Computed values

compound & space group & system & functional & result \\
\hline
SrAu2Al2 & I4/mmm, #139 & (100)-oriented surface, slab thickness = 4.3 Å & HSE06 & theoretical band gap Eg 0.00 eV \\
Ga4P3Sb & P3m1 & - & r2SCAN & cell parameter a 3.959 Å; lattice parameter c 13.10 Å \\
CuAlSTe & Cc, #9 & - & HSE03 & theoretical band gap Eg 2.30 eV \\
Sc2RuZn4 & P4/nmm, #129 & Cu at the Zn position, 1 in every 16 substituted & AM05 & density of electronic states g(E) within roughly 0.4 eV on either side of the Fermi level 0.409 states/eV per atom \\